Si$_{0.5}$Ge$_{0.5}$(100)-(2×1) with one H on each dimer atom, then H replaced by Cl at 3.3 per nm², recoil ejection of SiCl from the surface, single trajectory, recoil energy 8.046 eV, whole SiCl group kicked along the outward surface normal, 3 Si–Ge bonds to the surface, group's Si atom 1.93 Å below the topmost atom, 1.22 nm² cell, 0 K / r2SCAN molecular dynamics / normal kinetic energy of SiCl at 126.7 fs 0.81 eV / normal kinetic energy of SiCl at 161.9 fs 0.54 eV / normal kinetic energy of SiCl at 205.9 fs 0.36 eV